Calculated properties

| Crystal | Symmetry | Method | Excess enthalpy over a mechanical mixture of R3m Sb₂Se₂Te and R3m Sb₂S₂Te [meV atom⁻¹] |
|---|---|---|---|
| Sb4Se3STe2 | Pm | PBE+D3(BJ) | -1.239 |